Calculated properties

[r2SCAN] BAs in F-43m, in uniaxial strain normal to (100), lateral lattice held: bond distance r_B–As (bond with the largest elongation, ε_tensile = 33%) = 2.323 Å, bond distance r_B–As (bond with the largest elongation, ε_tensile = 36%) = 2.348 Å, bond distance r_B–As (bond with the largest elongation, ε_tensile = 39%) = 2.373 Å